First-principles data

1. copper sulfate (CuSO4), isolated sheet: GGA-PBEsol ionization energy 7.07 eV
2. PtZn4Co4 (space group Cm): PET-OMat-S (machine-learned potential) bulk elastic modulus 138 GPa
3. TiCoGe2 (titanium cobalt germanide) (space group P4/nmm), (100)-oriented surface, 3.7 Å film: r²SCAN+rVV10 (remark: doubtful) density of states within about 0.2 eV of the Fermi energy 0.583 states/eV per atom
4. Fe2AgS3 (iron silver sulfide) (space group Cmce), Zn on the Ag site (Zn_Ag), 1 in 4: r2SCAN meta-GGA unit cell dimension a 10.62 Å, b lattice parameter 6.281 Å, c-axis length 12.72 Å, average bond length at the dopant site (4 nearest neighbors) 2.364 Å, relative change in volume per atom -1.782 %
5. TiTaCr (space group Imma): r2SCAN meta-GGA unit cell dimension a 4.854 Å, b lattice parameter 5.307 Å, c-axis length 7.097 Å, D_calc 10.20 g/cc, mean NN distance 2.618 Å, average distance d_avg from Ti to the 12 nearest atoms 2.749 Å
6. MoNi2Si2 (molybdenum nickel silicide) (space group P4/mbm), (100)-oriented surface, 16.8 Å film: DFT-LDA (remark: doubtful: it includes the strain energy of another functional's geometry) surface energy per unit area 2.68 J m-2
7. Pt2AgB (platinum silver boride) (space group R3m), (11-20)-oriented surface, 6.0 Å film: r2SCAN meta-GGA (remark: doubtful) density of states within about 0.2 eV of the Fermi energy 0.250 states/eV per atom
8. Co3ZnC (space group Pm-3m): WC density of states within about 0.4 eV of the Fermi energy 0.953 states/eV per atom, spin polarisation near the Fermi level -27.44 %, maximum local spin moment 0.372 Bohr magnetons
9. IrSF (space group P3m1), isolated sheet, 1 layer: EV93 (remark: doubtful) ionization energy 5.38 eV
10. SrMg3ZnO5 (space group Cm): rigid-ion Morse (force field) cell volume per atom 11.2 Å^3/atom
11. YScIn2N4 (yttrium scandium indium nitride) (space group I4/mmm), neutral N vacancy defect (Vac_N) (next to 4 In, 1 Sc and 1 Y), 32-atom cell: r2SCAN meta-GGA mean outward relaxation of the nearest neighbours around the defect 0.025 Å, largest atomic shift in the host crystal 0.130 Å
12. Pb2SeTe (space group P4/nmm), neutral Te vacancy defect (Vac_Te), 32-atom cell: GGA-PBEsol (remark: doubtful) total spin magnetic moment of the cell 0.116 Bohr magnetons, maximum local spin moment 0.013 Bohr magnetons
13. intermetallic LaAu2GaSn (space group P4/nmm): optB88-vdW (remark: doubtful: it includes the strain energy of another functional's geometry) heat of formation -0.60 eV/atom
14. Pd6CuGa (space group P4/mmm): r2SCAN meta-GGA density of states within about 0.4 eV of the Fermi energy 0.840 states/eV per atom
15. FrMnBr3 (francium manganese bromide) (space group P6_3/mmc), (10-10)-oriented surface, 6.6 Å film: r2SCAN meta-GGA (remark: not the ground state) magnetic moment per atom 1.00 μB/atom
16. intermetallic MgAuZn2 (100) surface (space group I-4m2), 12.2 Å film: AM05 work function φ 3.71 eV